Calculated properties

Q: What does TASK give for Sn substituting for In, with extra H, close to the interface of amorphous Al$_2$O$_3$ with bixbyite-type In$_2$O$_3$(001) (depth into In$_2$O$_3$ (bixbyite) from interface 1: 0.9 Å) (remark: one site in one model; one charge is only metastable; the same calculation in HSE06 missed its lab check)?
A: The E$_V$-referenced ε(+2/0) of bixbyite In$_2$O$_3$ is 2.94 eV.